According to linear response in r2SCAN, antiperovskite La$_3$AlN has an electron-phonon coupling constant λ (r2SCAN) of 0.37.
At the linear response in r2SCAN level, scandium ruthenium antimonide (ScRuSb) [No. 216] shows an electron-phonon coupling constant λ (r2SCAN) of 1.29.
At the linear response in r2SCAN level, Pd2GaSi [Fm-3m] shows an electron-phonon coupling constant λ (r2SCAN) of 0.92.
According to linear response in r2SCAN, intermetallic Zr$_6$RuPb$_2$ [No. 189] has an electron-phonon coupling constant λ (r2SCAN) of 0.93.
According to linear response in r2SCAN, Mg2IrH3 [Fmmm] has an electron-phonon coupling constant λ (r2SCAN) of 0.24.
According to linear response in r2SCAN, intermetallic SrMg$_2$Ga$_2$ [No. 139] has an electron-phonon coupling constant λ (r2SCAN) of 0.35.
At the linear response in r2SCAN level, palladium gallium germanide (PdGaGe) [No. 216] shows an electron-phonon coupling constant λ (r2SCAN) of 0.73.
At the linear response in r2SCAN level, magnesium titanium boride (Mg$_3$Ti$_2$B$_{10}$) [No. 191] shows an electron-phonon coupling constant λ (r2SCAN) of 0.43.
At the linear response in r2SCAN level, thorium ruthenium boride (ThRu$_2$B$_2$) [No. 70] shows an electron-phonon coupling constant λ (r2SCAN) of 0.35.
At the linear response in r2SCAN level, intermetallic Sc$_2$RuZn [No. 225] shows an electron-phonon coupling constant λ (r2SCAN) of 0.27.
According to linear response in r2SCAN, lithium titanium nitride (Li$_2$Ti$_4$N$_5$) [No. 164] has an electron-phonon coupling constant λ (r2SCAN) of 0.99.
At the linear response in r2SCAN level, intermetallic Ac$_3$Ir [No. 164] shows an electron-phonon coupling constant λ (r2SCAN) of 0.77.